Calculated properties

DFT (PBEsol) predicts that Zn4La4AsP3 (Imm2) has a heat of formation of -0.92 eV per atom.

r2SCAN meta-GGA predicts that hexagonal InFeO3 (P63/mmc) (at 6 GPa) (remark: not the ground state) has a largest local spin magnetic moment μ_spin of 3.983 μB.

PBE0 gives Ca3SeTe2 (P-3m1) a calculated bandgap of 2.96 eV.

HSE06 hybrid DFT predicts that In5AlP6 (P-31m) has a transverse wave speed cT in a polycrystalline solid of 2.119 km/s and a Debye temperature ΘD from the average sound velocity of 261.9 K.

MACE-MPA-0 (machine-learned potential) predicts that GaInSe3 (P6_3/mmc) has a heat of formation of -0.41 eV per atom.

HSE06 hybrid DFT predicts that LuAsTe (P4/nmm) has a calculated bandgap of 0.00 eV.

r2SCAN meta-GGA predicts that AgZnCa4 (I422) has a DOS near EF (about ±0.4 eV) of 0.759 states/eV per atom and a highest zone-center phonon frequency of the computed cell of 178.6 cm⁻¹.

SevenNet-0 (machine-learned potential) predicts that Rb2PdF3Br (Amm2) has a mean atomic volume of 24.5 Å³/atom.